First-principles data

Q: What does r2SCAN+D3(BJ) give for ZnCaAsI in No. 166 (+3.6% shear strain between [1-100] and [0001])?
A: The effective mass of electrons is 0.15 m₀.

Q: What does TASK give for Zn$_{5}$HgS$_{5}$Se in No. 156?
A: The effective mass of electrons is 0.28 m₀.

Task: estimate the DFT (r2SCAN) result for PbPdTi in No. 216.
Answer: effective mass of electrons 0.91 m₀

Q: What does DFT (r2SCAN) give for Zn$_{3}$Mg$_{2}$SSe$_{4}$ in No. 160 (+3% biaxial strain in the (10-10) plane)?
A: The effective mass of electrons is 0.17 m₀.

Task: estimate the DFT-LDA result for CsH in No. 221.
Answer: effective mass of electrons 0.35 m₀

Q: What does DFT (PBEsol) give for MgAlInPbO6 in R3?
A: The effective mass of electrons is 0.22 m₀.

Q: What does DFT (r2SCAN) give for BiS$_{2}$ in No. 12?
A: The effective mass of electrons is 0.54 m₀.

Q: What does rev-vdW-DF2 give for TiBr$_{2}$I$_{2}$ in No. 65 (remark: doubtful: the gap is so narrow that the bands may be inverted)?
A: The effective mass of electrons is 0.42 m₀.

Q: What does DFT (PBEsol) give for SrLaGaO4 in I4mm?
A: The effective mass of electrons is 0.66 m₀.

Q: What does DFT (r2SCAN) give for Ti$_{4}$Sr$_{3}$BaO$_{12}$ in No. 38 (on the lattice of BaSr3Zr4O12)?
A: The effective mass of electrons is 0.81 m₀.

Task: estimate the DFT (PBEsol) result for HfAg$_{3}$NaTe$_{4}$ in No. 215.
Answer: effective mass of electrons 0.60 m₀

Q: What does r2SCAN+rVV10 give for ReVMo$_{2}$S$_{8}$ in No. 44 (-1.2% biaxial strain in the (010) plane) (remark: doubtful)?
A: The effective mass of electrons is 0.67 m₀.

Q: What does DFT (PBEsol) give for BiBaBS$_{4}$ in No. 12 (remark: doubtful)?
A: The effective mass of electrons is 0.57 m₀.

Q: What does rVV10 give for XeF2 in I4/mmm (+0.75% uniaxial strain along [001])?
A: The effective mass of electrons is 1.21 m₀.

Task: estimate the hybrid DFT (HSE06) result for SnCd$_{2}$SiP$_{4}$ in No. 82.
Answer: effective mass of electrons 0.14 m₀

Task: estimate the r2SCAN-L result for GaInRb$_{2}$As$_{2}$O in No. 8 (at 4 GPa).
Answer: effective mass of electrons 0.31 m₀